Simulation summary

When interstitial H at the Σ3 (112)[1-10] symmetric tilt grain boundary in L12 Al3Sc (most stable interstitial site, one solute atom per 1.64 nm²) is calculated with r2SCAN meta-GGA (remark: not checked against measurements), the segregation energy referenced to an interstitial site in bulk Al$_3$Sc (negative values favor segregation) is -0.74 eV. When interstitial H at the coincidence interface of Al3Sc(111) with Si-terminated 3C-SiC(111) (most stable interstitial site, one solute atom per 1.16 nm², matched at 4:13 surface cells, rotated by 13.9°, SiC strained by 4.1% and 4.1%) is calculated with r2SCAN meta-GGA (remark: not checked against measurements; an idealized interface, with no sites tried inside the SiC), the segregation energy referenced to an interstitial site in bulk Al$_3$Sc (negative values favor segregation) is -0.96 eV. We ran DFT (PBEsol) on H (interstitial) at the Al$_3$Sc/TiN coincidence interface ((111)∥(111), N-terminated TiN) (one solute atom per 0.87 nm², matched at 1:4 surface cells, rotated by 0°, TiN strained by -3.4% and -3.4%) (remark: not checked against measurements; an idealized interface, with no sites tried inside the TiN) and found that its segregation energy of the most favorable segregation site, with respect to an interstitial site in bulk Al$_3$Sc (negative for binding) is -0.77 eV. We ran DFT (PBEsol) on interstitial O at the coincidence interface of Al3Sc(111) with N-terminated WC-type TaN(0001) (one solute atom per 0.87 nm², matched at 1:4 surface cells, rotated by 0°, TaN strained by -1.6% and -1.6%) (remark: not checked against measurements; an idealized interface, with no sites tried inside the TaN) and found that its segregation energy of the most favorable segregation site, with respect to an interstitial site in bulk Al$_3$Sc (negative for binding) is -1.03 eV.